DFT results

With r2SCAN, we obtain for LuOs2Si2 [I4/mmm, no. 139] an interband part of Im ε(ω) at a photon energy of 3 eV of 11 and an interband part of Im ε(ω) at a photon energy of 5 eV of 9.6.